DFT results

## tetragonal LiAlTe2 (lithium aluminum telluride) [I-42d], at 300 K
r2SCAN+rVV10 results
phonon frequency below which 50% of the heat is carried: 33 1/cm
phonon frequency below which 90% of the heat is carried: 80 1/cm